compound  symmetry  case  method  remark  result
VMo  Fd-3m  -  DFT (LDA)  -  average DOS within approximately ±0.2 eV of the Fermi level 0.743 states/eV per atom; mean Fermi speed 5.915 10⁵ m/s
MnPd7  Fm-3m  fixed MnFe7 cell  DFT-r2SCAN  doubtful: two programs disagree under PBEsol  average DOS within approximately ±0.2 eV of the Fermi level 0.915 states/eV per atom; spin polarization near E_F -24.20 %; largest local magnetic moment (spin contribution) 4.106 μ_B